Computed values

Within PBE, PbSnSTe(11-20) in R3m, #160 (4.4 Å film) is found to have a theoretical band gap Eg of 1.27 eV.
Within PBE+D3(BJ), a sheet of In2Te5 in Cmc21 (1 layer) is found to have a theoretical band gap Eg of 1.07 eV.
wurtzite Si0.5Ge0.5 in P63mc, #186 was studied in PBE, where its theoretical band gap Eg equals 0.39 eV. Measurements on Si0.5Ge0.5 (alloy, amorphous) find an optical gap of 1.43 eV (film, hydrogenated a-Si,Ge:H, about 50 at.% Ge, magnetron sputtered, Tauc plot).
Within r2SCAN, Fe2Ni(010) in Immm, #71 (5.1 Å film) is found to have a theoretical band gap Eg of 0.00 eV.
ordered CdTe0.5Se0.5 in P-4m2, #115 was studied in BLYP+D3(BJ)+SOC, where its theoretical band gap Eg equals 0.19 eV.
Within HSEsol, BaSrH3NO6 in P-6, #174 is found to have a theoretical band gap Eg of 4.45 eV.
Ba3SrCl8 in Pm-3m was studied in HSE06, where its theoretical band gap Eg equals 6.39 eV.
In2GaPAs2(11-20) in P3m1, #156 (8.3 Å film) was studied in HSE06, where its theoretical band gap Eg equals 1.82 eV.